Calculated properties

| Crystal | Symmetry | System | Theory | Remark | Result |
|---|---|---|---|---|---|
| rhombohedral Y₂TeSe | R3m | P incorporated on the Se sublattice, on 1 of 7 sublattice sites | PET-OMAD-S (machine-learned potential) | - | substitution energy 0.09 eV |
| tetragonal Pt₃PdS₄ | P4₂/m | Se incorporated on the S sublattice, on 1 of 16 sublattice sites | HSE | - | calculated widest DOS gap near the Fermi level E_F 1.193 eV; calculated E_gap (HOMO-LUMO) 1.193 eV |
| AgZnPO4 | I-4 | (100) surface, 7.7 Å film | GW (G0W0 from r²SCAN) | - | calculated minimum direct energy gap 5.428 eV |
| monoclinic Al₃GaP₃As | Pm | neutral As vacancy, 32-site supercell | revTPSS | doubtful | net μ_spin per cell 0.446 Bohr magnetons; largest local magnetic moment (spin contribution) 0.069 Bohr magnetons |